MnFe4Pd2Ni (space group P4/mmm), +2.4% uniaxial strain along [100] by GGA-PBEsol => 589 nm reflectivity 63.69 %, n at 589 nm 2.986, n at 193 nm 1.052
InAl3BSb5 (space group R3m) by mTASK => 589 nm reflectivity 29.45 %, n at 589 nm 3.355, extinction coefficient k at 589 nm 0.240, n at 193 nm 1.364, extinction coefficient k at 193 nm 2.702
Al4RuCr3 (space group P4/mmm, No. 123) by r²SCAN => 589 nm reflectivity 47.71 %, n at 589 nm 3.454, extinction coefficient k at 589 nm 2.566, n at 193 nm 2.359, extinction coefficient k at 193 nm 1.888
Bi2SO6 (space group Cmce, No. 64) by HSE => 589 nm reflectivity 19.70 %, n at 589 nm 2.596, extinction coefficient k at 589 nm 0.000, n at 193 nm 2.943, extinction coefficient k at 193 nm 1.187